Simulation summary

In the lab, AlPO4 (berlinite, P3121) shows a shear modulus of 33 GPa (298 K, isotropic average, constant electric field). With r2SCAN, we obtain for AlPO₄ [P2₁/c, #14] a modulus of elasticity in shear of 80 GPa and a Young's modulus E of 199 GPa. Calculations on MgMnFeS₃ [P4/nmm, #129] with r2SCAN+rVV10 yield a maximum magnetic moment on an individual atom of 4.36 Bohr magnetons, a Js of 0.00 T, an abs((N_↑ − N_↓)/(N_↑ + N_↓)) at EF of 0.00 % and an energetic preference for ferromagnetism over the lowest-lying alternative ordering of -205 meV per magnetic atom. Calculations on Sc₂Be₂C₂S [P6₃/mmc, #194] with r2SCAN yield a ΔEf of -1.0 eV atom⁻¹. Calculations on ZrMo₂O₆ [P2₁/c, #14] with r2SCAN yield a volume per atom of 11 A^3/atom. Calculations on LaAu₂InO₄ [P1̄, #2] with r2SCAN yield a D_calc of 9.46 g/cm^3. With r2SCAN, we obtain for the (1 1 0) face of Ag₂MnCO₂F₆ [C2/m, #12] (remark: may be polar) a surface formation energy of 0.5 J/m². With r2SCAN, we obtain for Sc₃Ir₃SiP₂ [P6̄2m, #189] a magnetization M of 0.0 μ_B/atom. Calculations on NiTi₂NbN₄ [Cm, #8] with r2SCAN yield a maximum magnetic moment on an individual atom of 0.87 Bohr magnetons, a Js of 0.13 T, an abs((N_↑ − N_↓)/(N_↑ + N_↓)) at EF of 37 % and an energetic preference for ferromagnetism over the lowest-lying alternative ordering of 120.8 meV per magnetic atom. With r2SCAN, we obtain for PrTh₃ [Pm3̄m, #221] a modulus of elasticity in shear of 32 GPa and a Young's modulus E of 79 GPa. Calculations on LaPtPO [C2/m, #12] with r2SCAN+rVV10 yield a calculated band gap Eg of 0.0 eV. With r2SCAN, we obtain for SrLa3SbSe4 [P4/mmm] a volume per atom of 32 A^3/atom. Calculations on AgCuGa₂Se₄ [I4̄, #82] with the RPA on formation and cohesion (on r2SCAN's orbitals) yield an E_coh (RPA) of 3.18 eV atom⁻¹ and a formation energy from exact exchange plus RPA correlation (EXX+RPA) of -0.56 eV atom⁻¹. With HSE06 fit to orders, we obtain for (H3O)Fe2O(AsF6)4F [Pmc21] (transition: Néel) a θCW (HSE06, fit to magnetic configurations) of -700 K. With PBEsol, we obtain for NbFeSi [Pnma, #62] a volume per atom of 13 A^3/atom. Calculations on CsCe(BO₃)(CO₃) [P2/c, #13] with r2SCAN+rVV10 yield a magnetization M of 0.0 μ_B/atom. Calculations on BiAl₃Te₃ [Cm, #8] with HSE06 yield a calculated lowest direct bandgap of 1.72 eV. Calculations on LaSc₂NbS₆ [C2/m, #12] with r2SCAN+rVV10 yield a magnetization M of 0.0 μ_B/atom. Calculations on Ir2SiO7 [C2/c] with r2SCAN yield a volume per atom of 10 A^3/atom. With r2SCAN, we obtain for Mo₂Ni₃Si Laves phase a volume per atom of 12 A^3/atom. With r2SCAN, we obtain for the (1 1 3) face of TaNbMn₄Sn₂ [P4/mmm, #123] a work function Φ of 4.2 eV. With r2SCAN, we obtain for Ti₄Mn₂InAl [P4̄m2, #115] a magnetization M of 0.0 μ_B/atom. With HSE06, we obtain for Ca5Fe6O14 [Cm] a calculated lowest direct bandgap of 3.98 eV. Calculations on FeAlSb [P4/nmm, #129] with r2SCAN+rVV10 yield a magnetization M of 0.0 μ_B/atom. With G0W0 with the Wannier-Mott model (from r2SCAN), we obtain for Ag₂GaAlS₄ [I4̄, #82] (remark: with the binding by the Wannier-Mott model) a calculated optical bandgap at the G0W0/BSE level of 2.83 eV and a lowest direct exciton energy (G0W0+BSE) of 2.83 eV. Calculations on Cr3Co2SiC [Fd-3m] (double counting: fixed, bands: r2scan, kelvin: 600) with r2SCAN+DMFT at 600 K with a fixed double counting, paramagnetic yield a DMFT bandgap Eg in the PM phase of 0.0 eV, a largest screened local moment along one axis from paramagnetic DMFT of 0.58 Bohr magnetons and a highest DMFT-calculated instantaneous local moment along the quantization axis of 2.04 Bohr magnetons. With r2SCAN, we obtain for the (0001) face of Hf₂TeBr₂ [P6₃/mmc, #194] a work function Φ of 3.1 eV. Calculations on NaPr₂Cl₆ [P4₂/m, #84] with r2SCAN+U (remark: 4f moments left out) yield a maximum magnetic moment on an individual atom of 0.21 Bohr magnetons, a Js of 0.00 T and an energetic preference for ferromagnetism over the lowest-lying alternative ordering of -6.8 meV per magnetic atom. Calculations on Cd₄BeO₅ [P1, #1] with r2SCAN yield a ΔEf of -1.5 eV atom⁻¹. With r2SCAN, we obtain for Ta2MoN5 [Immm] a volume per atom of 12 A^3/atom. Calculations on Al₃CO₂ [Imm2, #44] with r2SCAN+rVV10 yield a magnetization M of 0.0 μ_B/atom. With r2SCAN+rVV10, we obtain for BiIrO₃ [R3̄, #148] a D_calc of 10.51 g/cm^3, an E_hull (compound itself excluded from the hull) of 237 meV per atom and a cohesive energy of the solid of 4.63 eV atom⁻¹. With r2SCAN+U+rVV10, we obtain for hohmannite (Fe2O(SO4)2·8H2O) [P-1] a modulus of elasticity in shear of 16 GPa and a Young's modulus E of 41 GPa.